First-principles data

Task: estimate the PBEsol on HSE06 geometries result for S_C–Ti_Si in 4H-carborundum (4H polytype, charge 0, spin 1, on the quasi-cubic site of C and the quasi-cubic site of Si, about C3v symmetry, nucleus: C with 4 Si at 1.86 to 1.89 Å, 5.31 Å from the atom with the most spin, mean of 3 alike).
Answer: isotropic HFCC for ¹³C 4.76 MHz, b(¹³C) (where A∥ = a + 2b) 0.40 MHz and Voronoi atomic spin population ρ 0.010 electrons

Q: What does HSE give for Be on C's site next to Sn on C's site in C (Fd-3m) (charge +1, spin 1/2, about Cs symmetry, nucleus: C with 4 C at 1.50 to 1.55 Å, 1.5 Å from the atom with the most spin, mean of 2 alike)?
A: The isotropic HFCC for ¹³C is -7.57 MHz, the b(¹³C) (where A∥ = a + 2b) is 1.25 MHz, the Voronoi atomic spin population ρ is 0.003 electrons and the spin-up minus spin-down s occupation in the atom's PAW sphere is -0.001 electrons.